First-principles data

PBEsol predicts that NaGeBi (P63mc) has a formation energy from the elements of -0.09 eV/atom. LDA gives NaBe2Zn2P3 (#160) (R3m ordering, 67% unlike pairs) (remark: doubtful: it includes the strain energy of another functional's geometry) a formation energy from the elements of -0.25 eV/atom. r2SCAN predicts that ScV2 (#191) has a formation energy from the elements of 0.27 eV/atom. PBEsol gives Mg5Y (#12) a formation energy from the elements of -0.02 eV/atom. HSE06 predicts that RhAl5 (P4/mmm) (remark: doubtful: it includes the strain energy of another functional's geometry) has a formation energy from the elements of -0.42 eV/atom. SCAN predicts that La3Au3Bi2AsH3 (R3) has a formation energy from the elements of -0.85 eV/atom. PBEsol predicts that ordered Zn0.2Cd0.8Se (#82) has a formation energy from the elements of -0.58 eV/atom. PBEsol gives Ni6Ag2Sn4BiSb (#1) a formation energy from the elements of -0.14 eV/atom. PET-OMat-S (machine-learned potential) gives VPt5 (P4/mmm) a formation energy from the elements of -0.27 eV/atom. HSE06 predicts that Hf5C4O (Immm) has a formation energy from the elements of -1.42 eV/atom. MACE-MPA-0 (machine-learned potential) predicts that CsHfI3 (#194) has a formation energy from the elements of -1.09 eV/atom. SCAN gives MgAg2SnS4 (#111) a formation energy from the elements of -0.64 eV/atom. PBEsol gives TaPt3 (Pmmn) a formation energy from the elements of -0.74 eV/atom. rVV10 gives NbSnTeS2Se (#8) a formation energy from the elements of -0.55 eV/atom. r2SCAN gives AlB4P3As2 (#160) a formation energy from the elements of -0.24 eV/atom. LDA predicts that wurtzite aluminum antimonide has a formation energy from the elements of -0.15 eV/atom. Experimentally, AlSb (sphalerite, F-43m) has a formation enthalpy of -12.44 kcal/mol (298 K, extrapolated from 800 K with constant ΔCp, solid-electrolyte emf).